First-principles data

Compound  Case  Theory  Remark  Thermodynamic charge-state transition energy (0/-1) measured from the valence band top of amorphous Si$_{3}$N$_{4}$ [eV]
interstitial N near the interface of SiO2 on Si3N4  1.1 Å into the amorphous SiO2 from interface 2, bonded to 1 N + 1 Si at charge +1, bonded to 3 Si at charge -3  HISS  one site in one model; a metastable level in HSE06; the same calculation in HSE06 missed its lab check  0.95